monoclinic Na2TiNi2S4 in C2/m by SevenNet-0 (machine-learned potential) → lowest zone-center optical phonon frequency (negative if imaginary) 68.11 1/cm
tetragonal CrCo5Al4 in P4/mmm by PET-OMat-S (machine-learned potential) → lowest zone-center optical phonon frequency (negative if imaginary) 101.2 1/cm
rhombohedral Bi2SbTe in R-3m by PET-MAD-S 1.6 (machine-learned potential) (remark: doubtful: it relaxed to a cell whose proportions differ from the given one's by over 8%) → lowest zone-center optical phonon frequency (negative if imaginary) 38.07 1/cm
trigonal BaZrNb2O8 in P-3m1 by GGA-PBEsol → lowest zone-center optical phonon frequency (negative if imaginary) -50.92 1/cm
Mn2Co3Ge in P-3m1 by GGA-PBEsol → lowest zone-center optical phonon frequency (negative if imaginary) 102.7 1/cm
rhombohedral LaNi2Ga in R-3m by SevenNet-l3i5 (machine-learned potential) → lowest zone-center optical phonon frequency (negative if imaginary) 74.33 1/cm
EuHg3 in P63/mmc by r²SCAN (remark: not the ground state) → lowest zone-center optical phonon frequency (negative if imaginary) 15.96 1/cm
tetragonal Zr4Mn in I4/m by MACE-MPA-0 (machine-learned potential) → lowest zone-center optical phonon frequency (negative if imaginary) 63.56 1/cm
monoclinic SbVO4 in P2_1/c by r²SCAN (remark: not the ground state) → lowest zone-center optical phonon frequency (negative if imaginary) 136.0 1/cm
IrPtGe4 in I41/amd by PET-OMAD-S (machine-learned potential) → lowest zone-center optical phonon frequency (negative if imaginary) 88.05 1/cm
monoclinic HfPt3S8 in C2/m by MACE-MPA-0+D3(BJ) (machine-learned potential) → lowest zone-center optical phonon frequency (negative if imaginary) -50.14 1/cm
monoclinic LaYFe2CGe2 in Cm by PET-OMat-S (machine-learned potential) → lowest zone-center optical phonon frequency (negative if imaginary) 100.5 1/cm
rhombohedral BaPdZn2 in R3m by GGA-PBEsol → lowest zone-center optical phonon frequency (negative if imaginary) 48.95 1/cm
monoclinic Al3PAs2 in C2 by MACE-MPA-0 (machine-learned potential) → lowest zone-center optical phonon frequency (negative if imaginary) 105.0 1/cm
tetragonal SrPbSe2 in P4/mmm by PET-MAD-S 1.6 (machine-learned potential) → lowest zone-center optical phonon frequency (negative if imaginary) 21.03 1/cm
rhombohedral BeHgS2 in R3m by MACE-MPA-0 (machine-learned potential) → lowest zone-center optical phonon frequency (negative if imaginary) 67.01 1/cm